Calculated properties

1. MnPt6Ti5 [Immm, no. 71]: r2SCAN + SOC magnetocrystalline anisotropy constant 1.09 MJ/m³, magnetocrystalline anisotropy (MCA) 1.2 meV per magnetic atom
2. C13H11ClN2OPt [P-1]: r2SCAN+rVV10 shifted to the HSE06 gap α at 589 nm (direct transitions only) 5.5 per μm
3. LaMn2Si2 [Imma]: r²SCAN ΘCW -1920 K; vs experiment: LaMn2Si2 (I4/mmm): Curie-Weiss temperature = 310 K
4. Mg2PtZn3 [R-3m]: r²SCAN electric field gradient (EFG) Vzz at platinum nuclei -7.42 ×10²¹ V/m², asymmetry parameter η of the Pt EFG tensor 0.01
5. MnPdPt2 [P4/mmm, no. 123]: r2SCAN + SOC magnetocrystalline anisotropy constant 2.91 MJ/m³, magnetocrystalline anisotropy (MCA) 1.1 meV per magnetic atom, magnetic anisotropy field HK 7.9 T, κ (magnetic hardness) 2.05, theoretical maximum energy product 172 kJ/m³
6. cubic MgAu(100) grown on trigonal GeO2(10-11): r2SCAN+rVV10 (remark: this method failed a lab check: work of separation) interface separation energy 2.23 J/m2
7. Ba5InMg2 [Pbam, no. 55]: r²SCAN electric field gradient (EFG) Vzz at magnesium nuclei 0.50 ×10²¹ V/m², asymmetry parameter η of the Mg EFG tensor 0.19, Mg NQCC (absolute value) 2.40 MHz, maximum magnesium nuclear quadrupole resonance (NQR) frequency 0.716 MHz, electric field gradient (EFG) Vzz at indium nuclei 5.66 ×10²¹ V/m², asymmetry parameter η of the In EFG tensor 0.02
8. Ca9In4 [I4/m, no. 87]: r²SCAN elastic stiffness constant C66 7.0 GPa
9. Ba4Nb2O9 [P63/m, no. 176], migration of the Ba vacancy, ion charge: 2, path: the easiest that leads in all three directions: r2SCAN on a learned potential's paths activation energy for migration in all three dimensions 1.08 eV
10. FeMnRhSi [F-43m, no. 216]: r2SCAN + SOC magnetocrystalline anisotropy constant -0.69 MJ/m³, magnetocrystalline anisotropy (MCA) -0.11 meV per magnetic atom
11. Ir2NiPt2Rh4 [C2/m, no. 12]: r²SCAN Ir NQCC (absolute value) 102 MHz, maximum iridium nuclear quadrupole resonance (NQR) frequency 52.0 MHz, electric field gradient (EFG) Vzz at platinum nuclei -0.63 ×10²¹ V/m², asymmetry parameter η of the Pt EFG tensor 0.37
12. mazorite (tribarium phosphate), substitutional Eu impurity at the Ba site, lattice site 3a (0 0 0), growth environment most favourable for its incorporation: r2SCAN with HSE06 band edges defect formation energy with EF halfway between the VBM and CBM 0.32 eV
13. Ti0.7La0.3O1.59N0.18 on Si: r2SCAN with hybrid band edges (remark: a learned potential made the glass; this method failed its lab check) ΔEc (insulator relative to the semiconductor) 0.686 eV
14. BaHfN2 [P4/nmm], interstitial Hf, in the growth that favours it most: r2SCAN with HSE06 band edges (remark: further charges may be stable) defect formation energy with EF halfway between the VBM and CBM 0.82 eV
15. MgIr2Ga2 [P4/mbm]: r²SCAN electric field gradient (EFG) Vzz at iridium nuclei 15.4 ×10²¹ V/m², asymmetry parameter η of the Ir EFG tensor 0.86
16. IrTa8 [I4/mmm, no. 139]: r²SCAN electric field gradient (EFG) Vzz at iridium nuclei 28.7 ×10²¹ V/m², asymmetry parameter η of the Ir EFG tensor 0.00, Ir NQCC (absolute value) 566 MHz, maximum iridium nuclear quadrupole resonance (NQR) frequency 283 MHz
17. chalcopyrite-type CuN2P, substitutional O impurity at the N site, in equilibrium with the host's decomposition products: r2SCAN with HSE06 band edges formation energy E_f of the defect with charge +1 for a Fermi level at the top of the valence band 0.37 eV
18. O2RbSm [R-3m, no. 166], substitutional vanadium impurity at the Sm site: DD-RSH-CAM (remark: further charges may be stable; 4f levels left out) charge-state transition level (+1/+2) referenced to the VBM 2.46 eV
19. NaCl-type LaBi(100)/CdSb-type ZnAs(100) stack: r2SCAN+rVV10 with HSE06 band edges (remark: this method failed a lab check: a barrier's change between two metals on one substrate) Schottky barrier height for electrons 0.53 eV, Schottky barrier height for holes 0.37 eV
20. SrRh2(SeO3)4 [P2/m]: r²SCAN m_pol (holes) 9.1 m_e
21. C3Ca3IrN3 [P63/m, no. 176], 193Ir Mössbauer effect: r²SCAN quadrupole splitting (QS) at the Ir site 4.46 mm/s, electric field gradient (EFG) Vzz at iridium nuclei 28.9 ×10²¹ V/m², asymmetry parameter η of the Ir EFG tensor 0.00
22. Ca4N4Si [P21/c, no. 14], hole-type charge carriers: HSE06 + SOC (S²σ/τ)_max at T = 300 K 7.2 ×10¹⁰ W/(m K² s), (S²σ/τ)_max at T = 600 K 9.5 ×10¹⁰ W/(m K² s), (S²σ/τ)_max at T = 900 K 10 ×10¹⁰ W/(m K² s)
23. MnWO4 (manganese(II) tungstate) [I-4m2, no. 119]: r²SCAN ΘCW -82 K; vs experiment: MnWO4 (monoclinic, P2/c): Curie-Weiss temperature = -71 K
24. Cs2RbRuCl6 [Fm-3m]: r2SCAN+rVV10 mean Bader basin volume V_Bader of Cs 40.6 Å3, mean Bader basin volume V_Bader of Rb 24.6 Å3, mean Bader basin volume V_Bader of Ru 13.2 Å3, mean Bader basin volume V_Bader of Cl 32.1 Å3